1. ordered Ba0.75Ca0.25ZnGe (C2/m, No. 12): GGA-PBEsol longitudinal wave velocity of the polycrystalline aggregate 4.040 km/s, v_t (polycrystal) 2.385 km/s, Debye temperature Θ_D from the average sound velocity 267.9 K
2. Ta4HfNb3C4 (P1, No. 1): GGA-PBEsol longitudinal wave velocity of the polycrystalline aggregate 5.369 km/s, v_t (polycrystal) 2.637 km/s, Debye temperature Θ_D from the average sound velocity 366.5 K
3. Sn2Si2Ge3C (Cmm2, No. 35): GGA-PBEsol longitudinal wave velocity of the polycrystalline aggregate 4.922 km/s, v_t (polycrystal) 2.613 km/s, Debye temperature Θ_D from the average sound velocity 314.5 K
4. Au4Ca4BiSb3 (P-43m, No. 215): GGA-PBEsol longitudinal wave velocity of the polycrystalline aggregate 3.561 km/s, v_t (polycrystal) 1.924 km/s, Debye temperature Θ_D from the average sound velocity 217.2 K